DFT results

We ran r²SCAN+D3(BJ)+SOC on the (100) facet of TaIrZn2 intermetallic in I-4m2 (4.2-Å-thick slab) and found that its surface energy is 2.30 J/m2. We ran MEAM (force field) on the (311) facet of L12 Co3V (5.2-Å-thick slab) and found that its surface energy is 2.39 J/m2. We ran SevenNet-l3i5 (machine-learned potential) on the (0001) surface of MnFe4 in R-3m (4.0 Å film) and found that its surface energy is 1.65 J/m2. We ran DFT-PBEsol on the (100) facet of rubidium nickel sulfide Rb2NiS2 in Immm (10.3-Å-thick slab) and found that its surface energy is 0.70 J/m2. When the (010) facet of molybdenum nickel boride MoNiB2 in P21/m (9.1-Å-thick slab) is calculated with DFT (r2SCAN), the surface energy is 3.19 J/m2. When the (10-11) facet of Au3Al2 intermetallic in R-3m (10.5-Å-thick slab) is calculated with HISS (remark: doubtful: it includes the strain energy of another functional's geometry), the surface energy is 0.94 J/m2. When the (110) surface of Ta3WMo2 in P4/mmm (9.0 Å film) is calculated with DFT (r2SCAN), the surface energy is 2.94 J/m2. We ran r²SCAN+rVV10 on the (110) facet of CrGeO4 in I41md (8.8-Å-thick slab) (remark: doubtful: it includes the strain energy of another functional's geometry) and found that its surface energy is 1.57 J/m2. When the (10-10) surface of AlSiO3 in P-31m (16.4 Å film) is calculated with vdW-DF3-opt2 (remark: doubtful: it includes the strain energy of another functional's geometry), the surface energy is 1.58 J/m2. When the (100) facet of aluminum sulfide Al2S3 in C2/m (7.4-Å-thick slab) is calculated with DFT-PBEsol, the surface energy is 0.24 J/m2. When the (001) facet of Fe2Pt2Ni5 intermetallic in C2/m (12.5-Å-thick slab) is calculated with EAM (force field), the surface energy is 2.22 J/m2. We ran hybrid DFT (HSE06) on the (11-20) surface of NaCd4As3 in R-3m (4.4 Å film) (remark: doubtful: it includes the strain energy of another functional's geometry) and found that its surface energy is 0.45 J/m2.